Computed values

compound & symmetry & theory & result \\
\hline
La5PSe4 & I4/mmm & r2SCAN+rVV10 & average interband ε₂ between 800 and 2500 nm 3.8 \\
Rh2LaSi2 & I4/mmm & r2SCAN & mean Bader atomic volume of lanthanum 20.3 Å3; mean Bader atomic volume of rhodium 18.9 Å3; mean Bader atomic volume of silicon 15.0 Å3 \\
Ta3SeI7 & P63mc & r2SCAN+rVV10 shifted to the HSE06 gap & static index of refraction (electronic only) 2.85; ε_∞ 8.14; 589 nm refractive index 2.82; double refraction at long wavelengths 0.302; birefringence value (Δn) at λ = 589 nm 0.523; lowest photon energy with direct absorption coefficient α_dir ≥ 1 μm⁻¹ 1.35 eV \\
CrW5V4 & P4/mmm & r2SCAN & nearest-neighbour bond length d(W–Cr) 2.62 Å; nearest-neighbour bond length d(V–W) 2.64 Å \\
Mg3ScY2 & P4/mmm & r2SCAN & ρλ product along the least favorable axis 16.4 ×10⁻¹⁶ Ω m²; current spin polarization -15 % \\
Pt4Rh3Cr2 & C2/m & r2SCAN & mean Bader atomic volume of chromium 9.5 Å3; mean Bader atomic volume of rhodium 14.4 Å3; mean Bader atomic volume of platinum 16.7 Å3 \\
RhBa2O5 & Pnma & r2SCAN & V_zz(Rh) -9.40 ×10²¹ V/m²; asymmetry parameter η of the Rh EFG tensor 0.15 \\
NpYLi2Cl8 & P2/m & r2SCAN+rVV10 & CBM effective mass 29.00 m₀ \\